Calculated properties

α-MoB<sub>2</sub> (space group P6/mmm); rVV10 (remark: doubtful: it includes the strain energy of another functional's geometry); formation energy per atom -0.22 eV atom⁻¹; vs expt.: formation enthalpy -96.3 kJ/mol (hexagonal, 298 K)
Ti<sub>3</sub>Pt (space group Pm-3n); r2SCAN+rVV10 (remark: doubtful: it includes the strain energy of another functional's geometry); formation energy per atom -0.70 eV atom⁻¹
Pd<sub>2</sub>AlSn (space group P2<sub>1</sub>/c), superlattice period 2 + 2; optB88-vdW (remark: doubtful: it includes the strain energy of another functional's geometry); formation energy per atom -0.57 eV atom⁻¹
PdPtGe (space group P6<sub>3</sub>mc); r2SCAN; formation energy per atom -0.48 eV atom⁻¹
BaCaAg (space group Cmcm); optPBE-vdW (remark: doubtful: it includes the strain energy of another functional's geometry); formation energy per atom -0.22 eV atom⁻¹
Li<sub>2</sub>YAg (space group F-43m); RPA@r2SCAN; formation energy per atom 0.00 eV atom⁻¹
Rb<sub>2</sub>ZrBr<sub>6</sub> (space group Fm-3m); r2SCAN; formation energy per atom -2.00 eV atom⁻¹
HfTiFe<sub>4</sub>Al<sub>2</sub> (space group P4/mmm), superlattice period 1 + 1; PET-OMat-S (machine-learned potential); formation energy per atom -0.40 eV atom⁻¹
RuIrNi4Al2C (space group P4/mmm), 2 + 2 superlattice; r2SCAN; formation energy per atom -0.34 eV atom⁻¹
ordered PdIn<sub>1.5</sub>Ga<sub>0.5</sub> (space group Pn-3m); LDA (remark: doubtful: it includes the strain energy of another functional's geometry); formation energy per atom -0.38 eV atom⁻¹
CaCdP (space group C2/m); r2SCAN; formation energy per atom -0.83 eV atom⁻¹
MgHf<sub>2</sub> (space group R-3m); PBEsol; formation energy per atom 0.05 eV atom⁻¹